alpha-Al2O3 [R-3c], vacancy of O next to a vacancy of O, charge -1, spin 1/2, about Ci symmetry, nucleus: O with 4 Al at 1.84 to 1.97 Å, 3.04 Å from the atom with the most spin, mean of 2 alike / HSE06 / PAW-sphere p spin population of the atom 0.007 electrons
alpha-quartz SiO2, interstitial F atom paired with Al replacing Si, charge +1, spin 1/2, about C1 symmetry, nucleus: O with 2 Si at 1.60 to 1.63 Å, 2.52 Å from the atom with the most spin / HSE06 (remark: a lower, rearranged state exists; HSE06, which gave the structure, may spread the hole too far) / PAW-sphere p spin population of the atom 0.089 electrons